Mg3MoN4 (C2/m), 600 K | r²SCAN | phonon frequency at which cumulative κ_lat reaches 50% of the total 81 1/cm | phonon frequency at which cumulative κ_lat reaches 90% of the total 201 1/cm
Ba3Te2S (P-3m1), 300 K | r²SCAN+rVV10 | phonon frequency at which cumulative κ_lat reaches 50% of the total 46 1/cm | phonon frequency at which cumulative κ_lat reaches 90% of the total 82 1/cm
Mg2ZnSeS2 (Cmc21), 300 K | r²SCAN | phonon frequency at which cumulative κ_lat reaches 50% of the total 45 1/cm | phonon frequency at which cumulative κ_lat reaches 90% of the total 139 1/cm
BaAu2GeS4 (I222), at 600 K | r²SCAN+rVV10 | phonon frequency at which cumulative κ_lat reaches 50% of the total 27 1/cm | phonon frequency at which cumulative κ_lat reaches 90% of the total 69 1/cm